[PBEsol] Ge1 Hf1 O7 Y2 in Cm, uniaxial strain ε = +0.8% along [010]: ε_s = 10
[PBEsol] Ba2 Bi1 O6 Sc1 in P4/mmm, (001) plane strained biaxially by +4.5%: unit-cell edge length a = 4.400 Å, lattice constant c = 8.211 Å, density ρ = 6.525 g/cc, nearest-neighbor distance averaged over all atoms = 2.277 Å, minimum first-shell distance around O = 2.042 Å, maximum distance from O to its first-shell neighbors = 2.200 Å